Formula & Space group & Theory & Remark & Result \\
\hline
MgBe2Zn2Te5 & R3m & PET-OMAD-S (machine-learned potential) & - & C$_{44}$ 18.31 GPa; Poisson's ratio from the Hill-averaged bulk and shear moduli 0.294; longitudinal sound velocity v$_{l}$ (polycrystalline) 3.951 km/s; polycrystalline transverse sound velocity 2.134 km/s; Debye characteristic temperature from elastic data 237.6 K \\
Pb4S2SeTe & I-4m2 & MS-B86bl & doubtful: the gap is so narrow that the bands may be inverted & conduction-band effective mass 0.16 m₀ \\